First-principles data

- SiMnSe4 in C2/m, #12, (100)-plane biaxial strain: +1%: optB86b-vdW magnetic moment 0.46 μB/atom
- PdPt6Fe5 in Cmmm, #65: WC magnetic moment 1.46 μB/atom
- NiFe3Cu4 in P-4m2, #115: OFR2 magnetic moment 1.08 μB/atom
- Ni2IrV2Si4 in P3m1, #156, uniaxially strained by +2% along [0001]: PBEsol magnetic moment 0.17 μB/atom
- MnIn4CuSe8 in R3m, #160: r2SCAN magnetic moment 0.29 μB/atom
- NpSbSe in P4/nmm, #129: PBEsol+SOC magnetic moment 1.12 μB/atom
- AgCo4NiGa2 in R-3m: PBEsol magnetic moment 0.48 μB/atom
- CuAg4Co3 in P2/m, #10: r2SCAN magnetic moment 0.72 μB/atom
- Ti2NbMoSe8 in Cm: HISS magnetic moment 0.25 μB/atom
- GdZn2SiGe in P4/mmm: LDA magnetic moment 1.38 μB/atom
- Nb2CuO6 in P42/mnm, #136: LDA+U magnetic moment 0.11 μB/atom
- CrCuSrS3 in P21/m, #11, 90° spin spiral: PBEsol magnetic moment 0.00 μB/atom
- CoBaSe2O8 in R-3, #148, 120° spin spiral: LDA+U magnetic moment 0.00 μB/atom
- Al3Mn2Ru in P4/mmm, #123: r2SCAN magnetic moment 1.02 μB/atom
- In3Co2 in P-3m1, #164: PBEsol magnetic moment 0.14 μB/atom
- C12H12Cl4CuN2 in P-1: LDA (remark: doubtful: the run may have ended in a false, metastable or unconverged electronic or spin state) magnetic moment 0.00 μB/atom
- CrZr2Hf3N6 in P2/m, #10, uniaxially strained by -1% along [100]: r2SCAN magnetic moment 0.18 μB/atom
- CrAl3 in I4/mmm, -1% uniaxial strain along [001]: LDA (remark: not the ground state) magnetic moment 0.43 μB/atom
- V3MgN in Pm-3m, #221, keeping the MgTi3N lattice: LDA magnetic moment 0.00 μB/atom
- PtCoMnHf in Pmmm, #47, (001)-plane biaxial strain: +0.5%: r2SCAN-L magnetic moment 0.96 μB/atom
- CuPdNi2Mn2 in I4/mmm, #139, I4/mmm-type order, 67% pairs of dissimilar atoms: r2SCAN magnetic moment 1.58 μB/atom
- TiCsI3 in P63/mmc, #194, (10-10)-plane biaxial strain: +1%: LDA magnetic moment 0.28 μB/atom
- ZnMgCo4La2 in Amm2, #38: PBEsol magnetic moment 0.49 μB/atom
- Cu4AlGaO7 in P63/mmc: PBEsol magnetic moment 0.19 μB/atom
- Ru5Fe2Si in Pbam, #55: HSE06 (remark: not the ground state) magnetic moment 0.71 μB/atom
- MnZrO4 in P21/c, #14, at 3 gigapascals: r2SCAN magnetic moment 0.00 μB/atom
- NiPdCo2Fe4 in P4mm, #99, at 2 gigapascals: r2SCAN magnetic moment 2.06 μB/atom
- Zr5MnSb3 in P63/mcm, spins ferromagnetic: r2SCAN magnetic moment 0.32 μB/atom
- In2Co2Pd3 in C2/m, #12, under biaxial strain of +3% in the (100) plane, other dimensions fixed: PBEsol magnetic moment 0.49 μB/atom
- In2PtCo2Pd in P3m1, #156: HLE17 (remark: doubtful: the cells may differ in a second way, such as a distortion that only some of them made, so their differences needn't come from the stated change) magnetic moment 0.59 μB/atom
- Co2PdSi2 in P3m1, on the lattice of Co2NiSi2: BEEF-vdW magnetic moment 0.24 μB/atom
- Pt7Co2 in Fmmm, #69: WC magnetic moment 0.66 μB/atom